{"compound": "MnPt5", "space_group": "Cmmm", "method": "PET-OMat-S (machine-learned potential)", "remark": "without LO-TO splitting", "ω_max(Γ) [cm⁻¹]": 198}
{"compound": "ReAlPb", "space_group": "P4/nmm", "method": "PET-OMAD-S (machine-learned potential)", "remark": "without LO-TO splitting", "ω_max(Γ) [cm⁻¹]": 362}
{"compound": "Mg3SSe2", "space_group": "Immm", "system": "pressurized to 10 GPa", "method": "GGA-PBEsol", "remark": "without LO-TO splitting", "ω_max(Γ) [cm⁻¹]": 319}
{"compound": "HfPtPd2", "space_group": "P4/mmm", "method": "HSE", "remark": "without LO-TO splitting", "ω_max(Γ) [cm⁻¹]": 199}